Calculated properties

When ZrCr₂O₇ (Pnnm, no. 58) is calculated with r2SCAN+U, the total magnetic moment per atom is 0.20 Bohr magnetons per atom.
When YVSi (P4/nmm) is calculated with DFT (r2SCAN), the total magnetic moment per atom is 0.20 Bohr magnetons per atom.
We ran r2SCAN+U on SnMn₂Tl₃F₉ (P3̄m1, no. 164) and found that its total magnetic moment per atom is 0.00 Bohr magnetons per atom.
We ran r2SCAN+U on Ag2PbPuCl8 (P-1) and found that its total magnetic moment per atom is 0.00 Bohr magnetons per atom.